Calculated properties

compound  space group  system  functional  remark  result
AuSbS2  P-1  -  HSE12  -  computed Eg 1.98 eV
monoclinic ordered CdS0.4Se0.6  C2, no. 5  neutral S_Se (site 2 of 2), 40-atom host supercell  r2SCAN+D3(BJ)-ATM  -  computed largest gap near EF 1.249 eV; computed HOMO-LUMO gap 1.249 eV
orthorhombic HgPbSn4TeSSe4  Cmmm, no. 65  -  PBEsol  -  atomic volume 26.4 Å³/atom
monoclinic Ti3Ni2Si4 (001)  C2/m, no. 12  6.8-Å-thick slab  r2SCAN  -  surface energy γ 2.09 J/m^2
trigonal CsVMo2O8 (10-10)  P-3m1, no. 164  4.9-Å-thick slab  LDA  -  magnetization M 0.17 μB per atom
monoclinic ZrSnPtSe3Te3  Cm, no. 8  -  rVV10  -  atomic volume 27.6 Å³/atom
InAl2NAs2  -  (11-20) film, about 8 Å thick (on the ordered crystal's own axes)  TASK  -  conduction band minimum below the vacuum level 3.76 eV
wurtz-stannite Cu2HgSiSe4  -  Ga_Si, substitution level 1/4  r2SCAN  -  substitution energy -0.33 eV
YTaN2  Pnma  Bi substituting for Y, 1 in 8  PBEsol  -  substitution energy 6.35 eV
monoclinic ScNiAl4  P2_1/m, no. 11  -  MACE-MPA-0 (machine-learned potential)  -  E_form -0.50 eV per atom
tetragonal Hg3Zn4S7  I-4m2, no. 119  neutral V_Hg (site 1 of 2), 28-atom host supercell  SOGGA  -  computed largest gap near EF 0.816 eV; computed HOMO-LUMO gap 0.000 eV
tetragonal Y5SnTe4  I4/m, no. 87  neutral Y_Te, 30-atom host supercell  r2SCAN+SOC  -  density of states within about 0.4 eV of the Fermi energy 0.483 states/eV per atom
tetragonal V2Co2Au (100)  P4/mbm, no. 127  6.8-Å-thick slab  PBEsol  doubtful: the cells may be in different spin or electronic states, so their differences needn't come from the stated change  WF 4.27 eV
RhAl3  P42/mnm  Ge substituting for Al (2-fold site), 1 in 24  BEEF-vdW  -  density of states within about 0.4 eV of the Fermi energy 0.234 states/eV per atom
CuAl2AsSe2  I-4m2  (100) surface, 5.9 Å film  r2SCAN  doubtful  WF 4.85 eV
tetragonal Zr2RhPt3Si4  P-4m2, no. 115  Sc_Zr, substitution level 1/8  r2SCAN  -  unit cell dimension a 3.866 Å; unit-cell parameter c 10.64 Å; average nearest-neighbor distance at the 12-coordinate dopant site 3.026 Å; relative change in volume per atom 0.023 %